Simulation summary

Q: What does rev-vdW-DF2 give for cyclo[C(CH2CH3)(SiCl)CHCHCHCH] adsorbed on Ni/Si-terminated NiSi(010) (axes b < a < c)?
A: The d(Si–Cl) in the adsorbate is 2.13 Å.

Task: estimate the rev-vdW-DF2 result for adsorbed SiCl<sub>2</sub>OC(CH<sub>3</sub>)(CHC(CH<sub>3</sub>)(O)) on CoSi(100) with Co/Si termination.
Answer: d(Si–Cl) in the adsorbate 2.10 Å